Simulation summary

LDA predicts that Ca<sub>4</sub>H<sub>6</sub>BrCl (space group C2/m) (remark: doubtful: it includes the strain energy of another functional's geometry) has an energy of mixing from Ca2H3Br and Ca2H3Cl in the P-3m1 structure of 3.065 meV/atom.